Hf2Ge (I4/mcm, No. 140) was studied in r²SCAN, where its percent change in lattice parameter a per 1% change in volume equals 0.33 and its percentage lattice strain Δc/c at 1% volume dilatation equals 0.33. Within r²SCAN, TbIr2Ge2 (P4/nmm, No. 129) is found to have a percent change in lattice parameter a per 1% change in volume of 0.35 and a percentage lattice strain Δc/c at 1% volume dilatation of 0.29. orthorhombic SiP2 (Pbam) was studied in r2SCAN+rVV10, where its percent change in lattice parameter a per 1% change in volume equals 0.50, its Δb/b (%) per 1% ΔV/V equals 0.46 and its percentage lattice strain Δc/c at 1% volume dilatation equals 0.04. Within r2SCAN+rVV10, AgCu2AsTe4 (I-42m, No. 121) is found to have a percent change in lattice parameter a per 1% change in volume of 0.30 and a percentage lattice strain Δc/c at 1% volume dilatation of 0.40. YRuSi (Pnma) was studied in r²SCAN, where its percent change in lattice parameter a per 1% change in volume equals 0.32, its Δb/b (%) per 1% ΔV/V equals 0.24 and its percentage lattice strain Δc/c at 1% volume dilatation equals 0.44. PrCoSi (P4/nmm, No. 129) was studied in r2SCAN+rVV10, where its percent change in lattice parameter a per 1% change in volume equals 0.12 and its percentage lattice strain Δc/c at 1% volume dilatation equals 0.76. Within r²SCAN, Y3MnGaS7 (P6_3, No. 173) is found to have a percent change in lattice parameter a per 1% change in volume of 0.33 and a percentage lattice strain Δc/c at 1% volume dilatation of 0.34. Within r2SCAN+U, MnIn2F6 (P-1, No. 2) is found to have a percent change in lattice parameter a per 1% change in volume of 0.77, a Δb/b (%) per 1% ΔV/V of 0.10 and a percentage lattice strain Δc/c at 1% volume dilatation of 0.13. Ba2CuO2Cl (R-3m, No. 166) was studied in r²SCAN, where its percent change in lattice parameter a per 1% change in volume equals 0.29 and its percentage lattice strain Δc/c at 1% volume dilatation equals 0.42. Within r²SCAN, Cr2TiS4 (C2/m) is found to have a percent change in lattice parameter a per 1% change in volume of 0.42, a Δb/b (%) per 1% ΔV/V of 0.32 and a percentage lattice strain Δc/c at 1% volume dilatation of 0.31. Within r2SCAN+U, Sr5Mn5O13 (P4/m, No. 83) is found to have a percent change in lattice parameter a per 1% change in volume of 0.38 and a percentage lattice strain Δc/c at 1% volume dilatation of 0.24. Sc4TiN4 (I4/m, No. 87) was studied in r²SCAN, where its percent change in lattice parameter a per 1% change in volume equals 0.34 and its percentage lattice strain Δc/c at 1% volume dilatation equals 0.33. Ba2Mn2Sb2O (P6_3/mmc, No. 194) was studied in r2SCAN+rVV10, where its percent change in lattice parameter a per 1% change in volume equals 0.29 and its percentage lattice strain Δc/c at 1% volume dilatation equals 0.43. Within r²SCAN, aragonite-type EuCO3 is found to have a percent change in lattice parameter a per 1% change in volume of 0.61, a Δb/b (%) per 1% ΔV/V of 0.19 and a percentage lattice strain Δc/c at 1% volume dilatation of 0.20. Within r²SCAN, monoclinic BaBiO3 (C2/m) is found to have a percent change in lattice parameter a per 1% change in volume of 0.33, a Δb/b (%) per 1% ΔV/V of 0.37 and a percentage lattice strain Δc/c at 1% volume dilatation of 0.27. Within r²SCAN, Ba3SrTi4O12 (I4mm) is found to have a percent change in lattice parameter a per 1% change in volume of 0.13 and a percentage lattice strain Δc/c at 1% volume dilatation of 0.75. thortveitite-type Sc2Si2O7 was studied in r²SCAN, where its percent change in lattice parameter a per 1% change in volume equals 0.27, its Δb/b (%) per 1% ΔV/V equals 0.45 and its percentage lattice strain Δc/c at 1% volume dilatation equals 0.32. ZrCl4 (P2/c, No. 13) was studied in r2SCAN+rVV10, where its percent change in lattice parameter a per 1% change in volume equals 0.37, its Δb/b (%) per 1% ΔV/V equals 0.41 and its percentage lattice strain Δc/c at 1% volume dilatation equals 0.18. Ba2Ti5O9 (Pmm2, No. 25) was studied in r2SCAN+U, where its percent change in lattice parameter a per 1% change in volume equals 0.29, its Δb/b (%) per 1% ΔV/V equals 0.32 and its percentage lattice strain Δc/c at 1% volume dilatation equals 0.39. Within r2SCAN+U+rVV10, NiO2 (R-3m) is found to have a percent change in lattice parameter a per 1% change in volume of 0.05 and a percentage lattice strain Δc/c at 1% volume dilatation of 0.89. Zr4Fe4Si7 (I4/mmm) was studied in r²SCAN, where its percent change in lattice parameter a per 1% change in volume equals 0.32 and its percentage lattice strain Δc/c at 1% volume dilatation equals 0.37. Within r²SCAN, beta-Ta (P42/mnm) (remark: In frozen waves, with the same functional and other k-points, the mode nearest to the one at 9i cm⁻¹ lies at 5, so that frequency is doubtful) is found to have a percent change in lattice parameter a per 1% change in volume of 0.35 and a percentage lattice strain Δc/c at 1% volume dilatation of 0.30. Within r²SCAN, YbAuSb (P6_3mc, No. 186) is found to have a percent change in lattice parameter a per 1% change in volume of 0.16 and a percentage lattice strain Δc/c at 1% volume dilatation of 0.69. Within r²SCAN, Y6MoO12 (R-3, No. 148) is found to have a percent change in lattice parameter a per 1% change in volume of 0.33 and a percentage lattice strain Δc/c at 1% volume dilatation of 0.33.